{"compound": "substitutional indium (In_Hf) near the interface in an amorphous HfO2-on-InGaZn4O7 stack, both layers amorphous", "system": "d = 0.6 Å from interface 2 into a-HfO2, local coordination 7 × O", "method": "r2SCAN", "remark": "one site in one model; a metastable level in HSE06; not converged with the cell's size; the same calculation in HSE06 missed its lab check", "(0/-1) charge transition level above the VBM of amorphous InGaZn4O7 [eV]": 0.27}